Calculated properties

a-InGaZnO4 obtained at a quenching rate of 3 K ps⁻¹, O atom (bonded to 3 In and 1 Ga; 3.15 Å from the defect) at an O vacancy (charge +2; the missing O was bonded to 1 In, 1 Ga and 1 Zn; nearest metals Ga at 2.2 Å, In at 2.3 Å, Zn at 2.3 Å, Zn at 2.7 Å and Zn at 3.2 Å)
functional: HSE06 on r2SCAN geometries
remark: such values missed their lab check; a learned potential made the glass
¹⁷O quadrupole coupling C_Q (eQV_zz/h): -2.18 MHz